Simulation summary

At the PBEsol level, HfZrZnIn (I4/mmm) (at 5 GPa) (remark: without LO-TO splitting) shows an ω<sub>max</sub>(Γ) of 219 cm^-1.
According to r2SCAN+D3(BJ), CsNaCdTe<sub>2</sub> (No. 119) has a directional harmonic mean hole mass ⟨1/m<sub>h</sub>*⟩⁻¹ of 0.487 m_0.